- WC-type vanadium mononitride: LDA (remark: doubtful) density of states within about 0.2 eV of the Fermi energy 0.168 states/eV per atom